Simulation summary

compound  symmetry  case  theory  remark  result
Si2Cl6 adsorbed on bare RuAl(110)  -  coverage 1.00 per nm², intact  vdW-DF2  the same calculation in r2SCAN+rVV10 missed its lab check; at best metastable, as a reacted form is lower in r2SCAN+rVV10  adsorption energy (negative if bound) -0.63 eV
β-trisilicon tetranitride  P6_3/m  nitrogen-site antimony, charge +1, spin 1/2, on the N site with 3 Si at a mean 1.74 Å, about Cs symmetry, nucleus: N with 3 Si at 1.75 to 1.76 Å, 2.69 Å from the atom with the most spin, mean of 2 alike  r2SCAN on HSE06 geometries  this charge is never the stable one  C_Q(¹⁴N) -2.04 MHz; net spin within the atom's Voronoi cell 0.125 electrons
β-Ga2O3(010) capped with amorphous SiO2  -  Ga atom (bonded to 4 O at 1.83 to 1.87 Å; 5.4 Å into the β-Ga2O3 from the interface) in a stack  HSE06  one small model of the interface  ground-state Ga partial charge from intrinsic atomic orbitals 1.14 e
periodic bulk crystal of LaF3  P-3c1  etch reaction LaF3(s) + 2 pyridine(g) → LaF3(py)2(g) (py = pyridine)  r2SCAN+rVV10  -  overall reaction energy, normalised to the number of atoms removed 2.60 eV
antipolar orthorhombic (Pbca) Hf0.5Zr0.5O2 with La on 6.25% of the cation sites and F on 3.12% of the anion sites  -  stress-free, one quasi-random Hf15Zr15La2O62F2 cell  PBEsol  not checked against measurements  pseudocubic short-axis length 5.056 angstrom; b_pc (a_pc ≤ b_pc ≤ c_pc) 5.110 angstrom; longest pseudocubic lattice parameter 5.256 angstrom
elemental silicon  -  copper at an interstitial site, energetically preferred configuration in each charge state  HSE06  a charge isn't stable at this strain  ε(+1/0) − E_VBM at +2% biaxial (001) strain 0.833 eV
a single Mo adatom on Zr(0001)  -  -  PBEsol  the same calculation in r2SCAN+rVV10 missed its lab check on metal adatoms; functionals disagree on its spin  energy change on adsorbing an isolated atom on the surface (negative if bound) -5.189 eV
SiF3N(CH3)2* → N(CH3)2* + SiF3* on Si-terminated tetragonal WSi2(112)  -  -  harmonic transition-state theory on r2SCAN+rVV10//rev-vdW-DF2  the same calculation in rev-vdW-DF2 missed its lab check on barriers  200 °C forward rate constant, log10(k/s⁻¹) 4.6; 300 °C forward rate constant, log10(k/s⁻¹) 5.8; 400 °C forward rate constant, log10(k/s⁻¹) 6.8; log10 of the reverse rate constant in s⁻¹ at 300 °C, per site at unit coverages -1.3; log10 of the probability of reaction per surface impingement from the gas at 300 °C -3.9
interstitially incorporated V in amorphous Ta4N5  -  seeded in the largest open-volume sites and relaxed, site-averaged  RPBE on r2SCAN geometries  the same calculation in r2SCAN missed its lab check; a learned potential made the glass; the electronic state varies in some hops; the glass settled further at some sites; single hops understate the barrier to diffusion  minimum single-hop barrier 1.01 eV; insertion energy at the transition state of the easiest hop, with respect to bulk V 1.02 eV
amorphous phase of In-Ga-Zn-O with 2:2:1 cation stoichiometry  -  O atom (bonded to 2 In and 2 Zn at 1.92 to 2.13 Å), undefected host, quenched structure no. 1  r²SCAN  such values missed their lab check; a learned potential made the glass  C_Q(¹⁷O) 1.53 MHz; η_Q 0.54
polar orthorhombic (Pca21) ZrO2 with Sc on 3.12% of the cation sites and Ta on 3.12% of the cation sites  -  stress-free, one quasi-random Zr30ScTaO64 cell, single domain, axis 1 the long one and 3 along the polarization as counted from fluorite  r²SCAN  not checked against measurements  C44 86 GPa; C55 83 GPa; C66 121 GPa
amorphous InGaZnO4  -  Ga atom (bonded to 5 O; to 4 O without the defect; 2.82 Å from the defect) at an O vacancy holding two H (charge +2; as one H on metal and a hydroxyl; the missing O was bonded to 2 In, 1 Ga and 1 Zn; nearest metals Ga at 2.0 Å, In at 2.2 Å, Zn at 2.5 Å, In at 2.5 Å and Zn at 3.2 Å)  LAK on r2SCAN geometries  such values missed their lab check; a learned potential made the glass  NQCC C_Q for Ga-71 21.4 MHz
La2CCl  R-3m  -  RPBE + Boltzmann transport with electron-phonon scattering  the same calculation in r2SCAN missed its lab check on Hall coefficients for a constant mean free path; so anisotropic that a polycrystal's value can lie far from the mean  weak-field ordinary Hall coefficient at 295 K with the magnetic field along the a axis -4.90 ×10⁻¹⁰ m³/C; low-field ordinary R_H (295 K, H ∥ c) -4.22 ×10⁻¹⁰ m³/C; ordinary ⟨R_H⟩ (295 K, B → 0, orientation average) -4.67 ×10⁻¹⁰ m³/C; μ_Hall (295 K, e-ph scattering only, from direction-averaged quantities) 8.7 cm² V⁻¹ s⁻¹
carbon  Fd-3m  constant hydrostatic P = 8 GPa, tension ∥ [111], other σ_ij relaxed, σ and ε referenced to the state under P alone  RPBE  -  true stress at 13.1% elongation 87.0 GPa; true stress at 13.8% elongation 86.9 GPa; true stress at 14.4% elongation 86.0 GPa; true stress at 15% elongation 81.0 GPa
gaseous Ru(dmae)  -  name: (2-dimethylaminoethoxo)ruthenium  ωB97M-V//ωB97X-D3(BJ)  a ground state's spin is unsure  quartet–doublet electronic energy gap (E_Q − E_D) 0.11 eV
cubic SrTiO3  Pm-3m  interstitial W  r2SCAN with HSE06 band edges  a lower state may be missing; spin-orbit coupling matters here, and is left out; less sure for a partly filled d or f shell; an unsure finite-size correction; the host's gap is unsure  ε(6+/5+) − E_v 2.02 eV; E_c − ε(6+/5+) 1.31 eV
gas-phase reaction Mo(C6H6)2 → Mo(C6H6) + C6H6  -  -  CCSD(T)//PBE0-D3(BJ)  not checked against measurements  bond dissociation enthalpy at 298 K 364.7 kJ mol⁻¹
aqueous [Co(C3H3N2)(H2O)5]²⁺  -  octahedral, quintet, ligand bound by 1 ring N; ligand, in any protonation state: imidazole  B3LYP-D4/C-PCM with no outer waters  a ligand is largely a radical, so the oxidation state is only formal  highest normal-mode frequency (harmonic) 3830 cm^-1
clean ruthenium (0001) versus OH-terminated amorphous SiO2 (4.1 OH/nm²)  -  initial uptake of HfCl4 after the inhibitor butanal (100 Pa; a full layer wherever it stays), precursor pressure of 10 Pa  transition-state theory on optB88-vdW//r2SCAN+rVV10 (no better than guessing on published processes)  r2SCAN+rVV10 missed its lab check on sticking probabilities; first steps on ideal surfaces, not a film's selectivity; one patch of a glass that a learned potential made; the slab has a lower form; this approach missed its lab check on selectivity; uptake on Ru(0001) is rough  log10[uptake rate on Ru(0001) / uptake rate on SiO2] at 150 °C -0.2; log10[uptake rate on Ru(0001) / uptake rate on SiO2] at 250 °C -0.7; log10[uptake rate on Ru(0001) / uptake rate on SiO2] at 350 °C -1.1
gas-phase reaction Si(CH3)3(N(C(CH3)(NCH(CH3)2))(CH(CH3)2)) → Si(CH3)3(N(C(CH3)(NH))(CH(CH3)2)) + CH3CHCH2  -  -  PBE0-D3(BJ)  -  ν_imag of the transition state (magnitude) 778 cm^-1; d_TS(C-H), breaking bond 1.777 angstrom; d_TS(C-N), breaking bond 1.525 angstrom; d(N–H) at the transition state for the incipient bond 1.108 angstrom
NH3 adsorbed on hydroxylated MgO(111), with 13.1 bridging OH per nm²  -  molecular adsorbate, areal density 1.09 nm⁻²  r2SCAN+rVV10  -  net Bader charge of the adsorbate -0.01 e; ΔE_vac on adsorption 0.16 eV
clean α-Al2O3(0001) slab  -  Si atom (in H8NSi3; bonded to 3 H and N; one of 2 alike) of reacted trisilylamine (split into H8NSi3 (on Al and O) and H (on Al)), at a coverage of 0.73/nm²  r2SCAN ΔSCF on r2SCAN+rVV10 geometries  its lab check passed, but had no case like this; other products may be lower  Si 2p3/2 core-electron binding energy (CEBE) from the adsorbate-free substrate's vacuum level on a scale anchored to one measured line 105.68 eV
bixbyite indium sesquioxide  -  indium-site scandium, charge +1, spin 1/2, on the In site with 6 O at a mean 2.19 Å, about C1 symmetry, nucleus: Sc with 6 O at 2.06 to 2.21 Å, part of the defect, 2.19 Å from the atom with the most spin  HSE06  not checked against measurements  eQV_zz/h at the ⁴⁵Sc nucleus -21.5 MHz; quadrupolar asymmetry parameter η_Q 0.63
reaction Rh(MeCp)(chd)* → Rh(chd)* + (MeCp)* on Rh(111)  -  chd: 1,3-cyclohexadiene  harmonic transition-state theory on RPBE//rev-vdW-DF2  the path may rise further; only an estimate, as no saddle converged  log10 of the reverse rate constant in s⁻¹ at 300 °C, per site at unit coverages -5.7; log10 of the probability of reaction per surface impingement from the gas at 300 °C -13.5